Computed values

AgCuAl$_{2}$O$_{4}$ (P-6m2) / LDA (VWN) (remark: doubtful) / direction-averaged hole mass m$_{h}$ (harmonic mean) 7.126 m_0
MgSc$_{2}$Pt$_{2}$ (Immm) / GGA-PBEsol / heat of formation -0.97 eV atom⁻¹
Cu$_{2}$ZnSiSe$_{2}$Te$_{2}$ (Fmm2), ε_[001] = -1%, uniaxial / r²SCAN / length of lattice vector a 8.127 angstrom / lattice constant b 8.243 angstrom / cell length c 11.34 angstrom / mass density 5.540 g/cm^3 / mean nearest-neighbour distance 2.430 angstrom / shortest Cu–X distance (X in the first shell) 2.412 angstrom
Ti2VSi3 (Amm2), at 12 GPa / PBEsol+DMFT / maximum dynamically screened moment of a d shell in the paramagnetic state 0.294 μB / highest instantaneous on-site magnetic moment of the d electrons 1.869 μB / quasiparticle mass enhancement 1.216